{"compound": "Au", "space_group": "Im-3m", "system": "(111) surface, 3.7 Å film", "experimental value": "Au (Fm-3m): mean surface energy = 1.41 J/m² (at melting point, in vacuum, zero creep)", "method": "PBE+D3", "remark": "doubtful: it includes the strain energy of another functional's geometry", "surface formation energy [J m-2]": 1.7}
{"compound": "rhombohedral InTe", "space_group": "R3m, #160", "system": "atomically thin sheet, 2 layers", "method": "PBE+D3(BJ)", "E_vac − E_CBM [eV]": 4.0}
{"compound": "orthorhombic CoNi", "space_group": "Pmmn, #59", "method": "MEAM (force field)", "mean atomic volume [Å³/atom]": 11}
{"compound": "AuInTe2", "space_group": "R3m", "system": "(11-20) surface, 6.9 Å film", "method": "GGA-PBE", "IP [eV]": 4.8}
{"compound": "Ni₃S₂", "system": "(10-11)-oriented film, about 12 Å thick, with Al for the outermost Ni", "method": "GGA-PBE", "E_vac − EF [eV]": 5.2}
{"compound": "Al2PSb", "space_group": "P3m1", "system": "(11-20) surface, 6.1 Å film", "method": "HSE06@PBE", "IP [eV]": 5.4}
{"compound": "InGaP2", "space_group": "P3m1", "system": "(11-20) surface, 8.1 Å film", "method": "GGA-PBE", "IP [eV]": 5.4}
{"compound": "Sb2Se3", "space_group": "Pnma", "system": "sheet, 1 layer", "experimental value": "Sb2Se3 (Pnma): electron affinity = 4.15 eV", "method": "HSE06@PBE", "E_vac − E_CBM [eV]": 4.1}
{"compound": "alpha-PbO", "space_group": "P4/nmm", "system": "sheet, 2 layers", "method": "LDA", "E_vac − E_CBM [eV]": 2.8}
{"compound": "SnSiGe2", "space_group": "P3m1", "system": "Al substituting for Si (site 2 of 3), 1 in 9", "method": "GGA-PBE", "unit cell dimension a [Å]": 4.188, "cell parameter along the c axis [Å]": 20.49, "doped-site bond distance d_avg, averaged over the 4 nearest neighbours [Å]": 2.543, "per-atom volume change ΔV/V0 [%]": 0.248}
{"compound": "BiSb3Se2Te4", "space_group": "Cm", "method": "PBE+D3(BJ)", "average spacing between neighboring layers [Å]": 9.809}
{"compound": "trigonal Mg₃ZnGe₂O₈", "space_group": "P-3m1, #164", "method": "GGA-PBEsol", "mean atomic volume [Å³/atom]": 11}
{"compound": "tetragonal CsMn₂P₂(101) surface", "space_group": "I4/mmm, #139", "system": "7.4 Å film", "method": "LDA", "E_vac − EF [eV]": 4.0}
{"compound": "CsCl-type RbI", "space_group": "Pm-3m", "system": "(110) surface, 12.3 Å film", "experimental value": "RbI (Fm-3m): electron affinity = 1.1 eV", "method": "HSE", "E_vac − E_CBM [eV]": 1.4}
{"compound": "cubic Rb₃Bi", "experimental value": "a = 8.98 Å (BiF3 type, phase stable above 503 K), density = 4.27 g/cm³ (cubic, X-ray density)", "method": "r²SCAN", "unit cell dimension a [Å]": 9.000, "crystallographic density Dx [g/cm3]": 4.240, "avg. NN distance rNN [Å]": 3.897, "average distance from Rb to its 8 nearest neighbors [Å]": 3.897}
{"compound": "orthorhombic LaY₂AlO₆", "space_group": "Cmc2₁, #36", "method": "RPBE", "electron effective mass [mₑ]": 0.59}